compound	case	theory	remark	result
polar Pca2₁ ZrO₂ containing Sc on 6.25% of cation sites together with compensating O-site vacancies on 1.56% of O sites	unstressed, one Zr₃₀Sc₂O₆₃ special quasi-random structure, single-domain, long axis labelled 1, positive 3 along the polarization relative to the fluorite parent phase	r2SCAN+rVV10	-	clamped-ion e33 0.62 C/m2; ionic contribution to the piezoelectric coefficient e33 -2.05 C/m2; frozen-ion elastic constant C33 420 GPa
polar orthorhombic (Pca21) ZrO2 with La on 6.25% of the cation sites and Nb on 6.25% of the cation sites	(001) film at +2% biaxial strain, one quasi-random Zr28La2Nb2O64 cell, single domain, axis 1 the long one and 3 along the polarization as counted from fluorite	r2SCAN+rVV10	-	clamped-ion e33 0.60 C/m2; ionic contribution to the piezoelectric coefficient e33 -3.28 C/m2; frozen-ion elastic constant C33 400 GPa
polar orthorhombic (Pca21) HfO2 with La on 6.25% of the cation sites and Ta on 6.25% of the cation sites	stress-free, one quasi-random Hf28La2Ta2O64 cell, single domain, axis 1 the long one and 3 along the polarization as counted from fluorite	r2SCAN+rVV10	-	clamped-ion e33 0.62 C/m2; ionic contribution to the piezoelectric coefficient e33 -2.21 C/m2; frozen-ion elastic constant C33 444 GPa
wurtzite ZnO with S on 4.17% of the anion sites	stress-free, Zn48O46S2 cell, single domain	r2SCAN+rVV10	-	clamped-ion e33 -0.67 C/m2; ionic contribution to the piezoelectric coefficient e33 1.97 C/m2; frozen-ion elastic constant C33 307 GPa
Gd–Sc co-doped polar o-phase HfO₂ (Pca2_1) with Gd on 6.25% and Sc on 6.25% of cation sites, compensated by vacancies on 3.12% of O sites	unstressed, one Hf₂₈Gd₂Sc₂O₆₂ special quasi-random structure, single-domain, long axis labelled 1, positive 3 along the polarization relative to the fluorite parent phase	r2SCAN+rVV10	-	clamped-ion e33 0.53 C/m2; ionic contribution to the piezoelectric coefficient e33 -1.69 C/m2; frozen-ion elastic constant C33 437 GPa
polar Pca2₁ ZrO₂ containing Mg on 3.12% of cation sites together with compensating O-site vacancies on 1.56% of O sites	Zr₃₁MgO₆₃ SQS (one configuration), (001) film, in-plane strain +1% biaxial, single domain, long axis labelled 1, polarization axis labelled 3 with its sense taken from the fluorite parent	r2SCAN+rVV10	-	clamped-ion e33 0.60 C/m2; ionic contribution to the piezoelectric coefficient e33 -2.39 C/m2; frozen-ion elastic constant C33 409 GPa
polar Pca2₁ Hf₀.₅Zr₀.₅O₂ containing Pb on 6.25% of cation sites together with compensating O-site vacancies on 3.12% of O sites	unstressed, one Hf₁₅Zr₁₅Pb₂O₆₂ special quasi-random structure, single-domain, long axis labelled 1, positive 3 along the polarization relative to the fluorite parent phase	r2SCAN+rVV10	-	clamped-ion e33 0.64 C/m2; ionic contribution to the piezoelectric coefficient e33 -2.00 C/m2; frozen-ion elastic constant C33 410 GPa
wurtzite-type Al₀.₆₇Sc₀.₃₃N with lanthanum substituted on 12.5% of the cation sites	fully relaxed, single Al₂₆Sc₁₆La₆N₄₈ SQS, single domain	r2SCAN+rVV10	-	clamped-ion e33 -0.62 C/m2; ionic contribution to the piezoelectric coefficient e33 2.82 C/m2; frozen-ion elastic constant C33 338 GPa
polar o-ZrO₂ with 6.25% of the cations replaced by Ce	Zr₃₀Ce₂O₆₄ SQS (one configuration), (001) film, in-plane strain +2% biaxial, single domain, long axis labelled 1, polarization axis labelled 3 with its sense taken from the fluorite parent	r2SCAN+rVV10	-	clamped-ion e33 0.61 C/m2; ionic contribution to the piezoelectric coefficient e33 -2.99 C/m2; frozen-ion elastic constant C33 399 GPa
(Ca, Si)-codoped w-GaN with Ca on 4.17% and Si on 4.17% of cation sites	fully relaxed, single Ga₄₄Ca₂Si₂N₄₈ SQS, single domain	r2SCAN+rVV10	-	clamped-ion e33 -0.84 C/m2; ionic contribution to the piezoelectric coefficient e33 1.66 C/m2; frozen-ion elastic constant C33 452 GPa
wurtzite AlN with Li on 4.17% of the cation sites and P on 4.17% of the cation sites	stress-free, one quasi-random Al44Li2P2N48 cell, single domain	r2SCAN+rVV10	-	clamped-ion e33 -0.42 C/m2; ionic contribution to the piezoelectric coefficient e33 1.94 C/m2; frozen-ion elastic constant C33 473 GPa
wurtzite AlN with Mg on 8.33% of the cation sites and Si on 8.33% of the cation sites	(0001) film at -2% biaxial strain, one quasi-random Al40Mg4Si4N48 cell, single domain	r2SCAN+rVV10	-	clamped-ion e33 -0.51 C/m2; ionic contribution to the piezoelectric coefficient e33 1.65 C/m2; frozen-ion elastic constant C33 514 GPa
wurtzite AlN with Hf on 6.25% of the cation sites and compensating vacancies on 2.08% of the cation sites	(0001) film at -3% biaxial strain, one quasi-random Al44Hf3N48 cell, single domain	r2SCAN+rVV10	-	clamped-ion e33 -0.60 C/m2; ionic contribution to the piezoelectric coefficient e33 1.70 C/m2; frozen-ion elastic constant C33 516 GPa
Hf₀.₅Zr₀.₅O₂ (polar orthorhombic, No. 29) doped with Al and Ta on 3.12% and 3.12% of the cation sites respectively	unstressed, one Hf₁₅Zr₁₅AlTaO₆₄ special quasi-random structure, single-domain, long axis labelled 1, positive 3 along the polarization relative to the fluorite parent phase	r2SCAN+rVV10	-	clamped-ion e33 0.62 C/m2; ionic contribution to the piezoelectric coefficient e33 -2.23 C/m2; frozen-ion elastic constant C33 444 GPa
(Zn, Si)-codoped w-GaN with Zn on 8.33% and Si on 8.33% of cation sites	(0001) film, +2% biaxial strain, one Ga₄₀Zn₄Si₄N₄₈ SQS, single-domain	r2SCAN+rVV10	-	clamped-ion e33 -0.78 C/m2; ionic contribution to the piezoelectric coefficient e33 1.78 C/m2; frozen-ion elastic constant C33 440 GPa
polar Pca2₁ Hf₀.₅Zr₀.₅O₂ containing Mg on 9.38% of cation sites together with compensating O-site vacancies on 4.69% of O sites	unstressed, one Zr₁₅Hf₁₄Mg₃O₆₁ special quasi-random structure, single-domain, long axis labelled 1, positive 3 along the polarization relative to the fluorite parent phase	r2SCAN+rVV10	-	clamped-ion e33 0.50 C/m2; ionic contribution to the piezoelectric coefficient e33 -1.36 C/m2; frozen-ion elastic constant C33 431 GPa
polar o-phase (Pca21) Hf₀.₇₅Zr₀.₂₅O₂ containing uncompensated O vacancies at a site concentration of 1.56%	unstressed, one Hf₂₄Zr₈O₆₃ special quasi-random structure, single-domain, long axis labelled 1, positive 3 along the polarization relative to the fluorite parent phase	r2SCAN+rVV10	-	clamped-ion e33 0.64 C/m2; ionic contribution to the piezoelectric coefficient e33 -2.26 C/m2; frozen-ion elastic constant C33 438 GPa
polar Pca2₁ HfO₂ containing Ba on 3.12% of cation sites together with compensating O-site vacancies on 1.56% of O sites	Hf₃₁BaO₆₃ SQS (one configuration), (111) film, in-plane strain -3% biaxial, single domain, long axis labelled 1, polarization axis labelled 3 with its sense taken from the fluorite parent	r2SCAN+rVV10	-	clamped-ion e33 0.57 C/m2; ionic contribution to the piezoelectric coefficient e33 -2.88 C/m2; frozen-ion elastic constant C33 472 GPa
(Be, Zr)-codoped w-GaN with Be on 8.33% and Zr on 8.33% of cation sites	fully relaxed, single Ga₄₀Be₄Zr₄N₄₈ SQS, single domain	r2SCAN+rVV10	-	clamped-ion e33 -0.91 C/m2; ionic contribution to the piezoelectric coefficient e33 1.96 C/m2; frozen-ion elastic constant C33 439 GPa
(Zn, Zr)-codoped w-AlN with Zn on 8.33% and Zr on 8.33% of cation sites	(0001) film, -1% biaxial strain, one Al₄₀Zn₄Zr₄N₄₈ SQS, single-domain	r2SCAN+rVV10	-	clamped-ion e33 -0.59 C/m2; ionic contribution to the piezoelectric coefficient e33 2.15 C/m2; frozen-ion elastic constant C33 457 GPa
ZrO₂ (polar orthorhombic, No. 29) doped with Ga and Ta on 3.12% and 3.12% of the cation sites respectively	unstressed, one Zr₃₀GaTaO₆₄ special quasi-random structure, single-domain, long axis labelled 1, positive 3 along the polarization relative to the fluorite parent phase	r2SCAN+rVV10	-	clamped-ion e33 0.65 C/m2; ionic contribution to the piezoelectric coefficient e33 -2.44 C/m2; frozen-ion elastic constant C33 429 GPa
polar Pca2₁ ZrO₂ containing Ca on 3.12% of cation sites together with compensating O-site vacancies on 1.56% of O sites	Zr₃₁CaO₆₃ SQS (one configuration), (001) film, in-plane strain -2% biaxial, single domain, long axis labelled 1, polarization axis labelled 3 with its sense taken from the fluorite parent	r2SCAN+rVV10	functionals disagree widely	clamped-ion e33 0.65 C/m2; ionic contribution to the piezoelectric coefficient e33 -1.53 C/m2
polar orthorhombic (Pca21) HfO2 with Gd on 12.5% of the cation sites and compensating vacancies on 3.12% of the O sites	(001) film at 0% biaxial strain, one quasi-random Hf28Gd4O62 cell, single domain, axis 1 the long one and 3 along the polarization as counted from fluorite	r2SCAN+rVV10	-	clamped-ion e33 0.50 C/m2; ionic contribution to the piezoelectric coefficient e33 -1.37 C/m2; frozen-ion elastic constant C33 429 GPa
wurtzite Al0.67Sc0.33N with Y on 16.7% of the cation sites	(0001) film at -1% biaxial strain, one quasi-random Al24Sc16Y8N48 cell, single domain	r2SCAN+rVV10	-	clamped-ion e33 -0.54 C/m2; ionic contribution to the piezoelectric coefficient e33 3.16 C/m2; frozen-ion elastic constant C33 331 GPa
polar Pca2₁ Hf₀.₅Zr₀.₅O₂ containing B on 12.5% of cation sites together with compensating O-site vacancies on 3.12% of O sites	unstressed, one Hf₁₄Zr₁₄B₄O₆₂ special quasi-random structure, single-domain, long axis labelled 1, positive 3 along the polarization relative to the fluorite parent phase	r2SCAN+rVV10	-	clamped-ion e33 0.45 C/m2; ionic contribution to the piezoelectric coefficient e33 -1.40 C/m2; frozen-ion elastic constant C33 457 GPa
ZrO₂ (polar orthorhombic, No. 29) doped with Y and Ta on 3.12% and 3.12% of the cation sites respectively	unstressed, one Zr₃₀YTaO₆₄ special quasi-random structure, single-domain, long axis labelled 1, positive 3 along the polarization relative to the fluorite parent phase	r2SCAN+rVV10	-	clamped-ion e33 0.66 C/m2; ionic contribution to the piezoelectric coefficient e33 -2.35 C/m2; frozen-ion elastic constant C33 423 GPa
wurtzite AlN with Ca on 4.17% of the cation sites and Ge on 4.17% of the cation sites	stress-free, one quasi-random Al44Ca2Ge2N48 cell, single domain	r2SCAN+rVV10	-	clamped-ion e33 -0.45 C/m2; ionic contribution to the piezoelectric coefficient e33 1.92 C/m2; frozen-ion elastic constant C33 456 GPa
(Zn, Zr)-codoped w-AlN with Zn on 16.7% and Zr on 16.7% of cation sites	(0001) film, +2% biaxial strain, one Al₃₂Zn₈Zr₈N₄₈ SQS, single-domain	r2SCAN+rVV10	-	clamped-ion e33 -0.49 C/m2; ionic contribution to the piezoelectric coefficient e33 3.14 C/m2; frozen-ion elastic constant C33 379 GPa
Si-doped, O-deficient polar orthorhombic Pca2_1 HfO₂ with Si on 6.25% of cation sites and uncompensated vacancies on 3.12% of O sites	unstressed, one Hf₃₀Si₂O₆₂ special quasi-random structure, single-domain, long axis labelled 1, positive 3 along the polarization relative to the fluorite parent phase	r2SCAN+rVV10	-	clamped-ion e33 0.53 C/m2; ionic contribution to the piezoelectric coefficient e33 -2.14 C/m2; frozen-ion elastic constant C33 452 GPa
wurtzite-type GaN with yttrium substituted on 25% of the cation sites	fully relaxed, single Ga₃₆Y₁₂N₄₈ SQS, single domain	r2SCAN+rVV10	-	clamped-ion e33 -0.82 C/m2; ionic contribution to the piezoelectric coefficient e33 2.48 C/m2; frozen-ion elastic constant C33 361 GPa
polar orthorhombic (Pca21) Hf0.5Zr0.5O2 with Zn on 3.12% of the cation sites and compensating vacancies on 1.56% of the O sites	stress-free, one quasi-random Zr16Hf15ZnO63 cell, single domain, axis 1 the long one and 3 along the polarization as counted from fluorite	r2SCAN+rVV10	-	clamped-ion e33 0.60 C/m2; ionic contribution to the piezoelectric coefficient e33 -1.99 C/m2; frozen-ion elastic constant C33 431 GPa
B4 Zn₀.₆₇Mg₀.₃₃O with 4.17% S occupancy of the anion site	fully relaxed, single Zn₃₂Mg₁₆O₄₆S₂ SQS, single domain	r2SCAN+rVV10	-	clamped-ion e33 -0.48 C/m2; ionic contribution to the piezoelectric coefficient e33 1.93 C/m2; frozen-ion elastic constant C33 286 GPa